Computed values

formula  space group  system  theory  result  experimental value
ZrNiGe₂  #31  (001) plane strained biaxially by +0.5%  PBE  D(E) averaged from about 0.2 eV below to about 0.2 eV above EF 0.434 states/eV per atom; elastic strain energy 0.459 meV/atom; average in-plane stress (tensile positive) 0.937 GPa  -
Sr₂TiGeO₆  #225  -  revPBE  average volume per atom 12.1 Å3/atom  -
ZnTe  #160  -  LDA  θD from the mean sound velocity 235.4 K  ZnTe (cubic, F-43m): Debye temperature 225 K (single crystal)
Ir₆GeSi₂  #174  -  PET-OMAD-S (machine-learned potential)  GH 39.60 GPa; Young's modulus (Voigt–Reuss–Hill average) 112.9 GPa; elastic stiffness constant C11 309.0 GPa; elastic stiffness constant C12 290.1 GPa; elastic stiffness constant C13 185.1 GPa; elastic stiffness constant C33 333.6 GPa  -